PBEsol ΔSCF on r²SCAN+rVV10 geometries run on bixbyite-phase Y2O3 (111) surface after fluorination (3.1 × 10¹⁴ bridging F atoms/cm²), surface Y atom (bonded to 4 O and 2 F; 1.0 Å below the surface's top heavy atom; one of 3 alike) (remark: its lab check passed, but had no case like this; its calibration, in a metal, may not carry over; less sure for a transition metal in a compound) finished: Y 3d5/2 BE (vs. E_vac, one-point calibration to experiment) = 161.55 eV